Simulation summary

1. triiron aluminide (10-10) surface in P6₃/mmc, thickness t = 8.8 Å: MGGAC work function 4.54 eV
2. Au₃Cu₁₃ in Amm2, Ag-on-Au substitution (Ag_Au) (next to 2 Au and 10 Cu), site fraction 1/6: r2SCAN density of electronic states g(E) within roughly 0.4 eV on either side of the Fermi level 0.281 states/eV per atom
3. PdSbF6 in Fm-3m: r2SCAN unit-cell edge length a 8.443 angstrom
4. Mg₂Zn₃SSe₄ in R3m: EV93 computed Eg 2.26 eV
5. CsRbAuP in Ama2: WC+SOC CBM effective mass 0.48 m_0
6. Nb₂Mo in I4/mmm: SG4 density of electronic states g(E) within roughly 0.2 eV on either side of the Fermi level 0.897 states/eV per atom, average vF 5.437 10⁵ m/s
7. SrCuAs (11-20) surface in P6₃/mmc, thickness t = 8.4 Å: r2SCAN γ_surf 0.94 J/m2
8. Sb₄STe₅, Bi-on-Te substitution (Bi_Te) (site 3 of 3) in a sheet, site fraction 1/10: LDA work function 5.03 eV
9. NiSi2 in Fm-3m, (311) surface, 19.5 Å film: HSE06 computed Eg 0.00 eV
10. beta-molybdenum diboride, Mn-on-Mo substitution (Mn_Mo), site fraction 1/8: r2SCAN+rVV10 (remark: doubtful: a missing or small moment may come from starting with too little spin, or none) substitutional energy 1.18 eV
11. KSbF6 in Fm-3m, (001) surface, 13.6 Å film: r2SCAN electron affinity (EA) 3.98 eV
12. SrNi₂Si (100) surface in Pmmn, thickness t = 7.9 Å: r2SCAN γ_surf 1.37 J/m2
13. yttrium selenide fluoride in Pnma, neutral interstitial H atom (Hᵢ), calculated in a cell of 24 atoms: r2SCAN net spin magnetisation per cell 1 Bohr magnetons, maximum local spin moment 0.201 Bohr magnetons
14. Ga₃PAs₂ in Pm, neutral vacancy on the As sublattice (V_As) (site 3 of 4), calculated in a cell of 24 atoms: PBEsol computed gap between the highest occupied and lowest unoccupied levels 0.000 eV
15. Nb₄ZnSnC₂ in P-6m2, Cd-on-Zn substitution (Cd_Zn), site fraction 1/4: HSE03 density of electronic states g(E) within roughly 0.4 eV on either side of the Fermi level 0.406 states/eV per atom
16. Mn3Co4Ga in I4/mmm, (100) surface, 4.0 Å film: PBEsol net magnetization 1.86 Bohr magnetons per atom